Calculated properties

According to DFT-PBEsol, monoclinic Ga₂BAlN₃P (Pm, monoclinic) has a heat of formation of -0.7 eV per atom.
According to r2SCAN+D3(BJ), monoclinic Ga₂SeSTe (Cc, monoclinic) (remark: doubtful: it includes the strain energy of another functional's geometry) has a heat of formation of -0.7 eV per atom.
According to SCAN+rVV10, tetragonal SnSiP₂ (I4̄2d, tetragonal) has a heat of formation of 0.1 eV per atom.
According to DFT-r2SCAN, hexagonal GaPtBa (P6̄m2, hexagonal) has a heat of formation of -0.8 eV per atom.
At the PET-OMAD-S (machine-learned potential) level, hexagonal InNb₃ (P6₃/mmc, hexagonal) shows a heat of formation of 0.0 eV per atom.
According to DFT-r2SCAN, tetragonal SnCaAg₂Se₄ (I4̄2m, tetragonal) has a heat of formation of -0.7 eV per atom.
At the DFT-r2SCAN level, cubic Cd₂AuHf (F4̄3m, cubic) shows a heat of formation of -0.2 eV per atom.
At the optB88-vdW level, hexagonal YHCl₂ (P6₃/mmc, hexagonal) shows a heat of formation of -2.1 eV per atom.
At the r2SCAN+rVV10 level, orthorhombic Mo₃NbTaW (Cmm2, orthorhombic) shows a heat of formation of -0.1 eV per atom.
At the OFR2 level, MgLa2Y (P4/mmm) shows a heat of formation of 0.0 eV per atom.
At the r2SCAN+SOC level, ScHf4Cu (P4/mmm) shows a heat of formation of 0.0 eV per atom.
According to DFT-PBEsol, tetragonal CuSc₄Mg₃ (P4/mmm, tetragonal) has a heat of formation of -0.1 eV per atom.
At the MS0 level, cubic Cu₄SnIn (F4̄3m, cubic) shows a heat of formation of 0.0 eV per atom.
According to r2SCAN+D3(BJ), tetragonal Ca₄AsSbO (I4mm, tetragonal) has a heat of formation of -1.9 eV per atom.
At the SCAN level, NaMgCuF6 (P312) shows a heat of formation of -2.8 eV per atom.
At the r2SCAN+D4 level, orthorhombic NaO₂Cl (Cmcm, orthorhombic) shows a heat of formation of -0.7 eV per atom. Experiment gives NaO2Cl (C2/c) a formation enthalpy of -72.65 kcal/mol, or -0.7876 eV/atom (298 K).